{"formula": "NiGeSe", "sg": "Pca21", "xc": "r2SCAN", "bare plasma frequency ωpl [eV]": 0.50, "Fermi velocity vF (rms) [×10⁵ m/s]": 2.01, "interconnect figure of merit ρλ [×10⁻¹⁶ Ω m²]": 421, "minimum plasma frequency [eV]": 0.43, "largest principal plasma frequency [eV]": 0.57, "ρ0λ along the best axis [×10⁻¹⁶ Ω m²]": 348}